| Compound | System | Theory | Remark | Magnitude of the vacuum-level offset between the two faces [eV] |
|---|---|---|---|---|
| a free-standing (11-20) film of 8 cation layers cut from hexagonal (P-3m1) La2O3 | indexed on a 3.9 × 3.9 × 6.1 Å cell, with 2 HF taken up on each face per 41 Å² cell | LDA on r2SCAN+rVV10 geometries | not checked against measurements; sensitive to the arrangement of H | 0.01 |
| free-standing (110) slab of tetragonal (P42/nmc) HfO2 with 6 cation layers | hkl in the 3.6 × 3.6 × 5.2 Å cell setting, 2 NH3/26 Å² adsorbed on each face | HSE06 on r2SCAN+rVV10 geometries | not checked against measurements; it may have no barrier to the lower form; sensitive to the arrangement of H; only metastable | 0.02 |